DFT results

bare (111)-oriented iridium surface, O atom (bonded to 3 Ir of the surface) of the adsorbed product of the step MoO2Cl2 → MoOCl2* + O*, coverage 0.98 per nm² / r2SCAN+rVV10 (remark: the product may have lower forms) / distance from O to the nearest surface Ir atom: 2.03 Å / distance from O to the farthest surface Ir atom bonded to it: 2.04 Å / Δz above the uppermost heavy atom of the adsorbate-free surface: 1.3 Å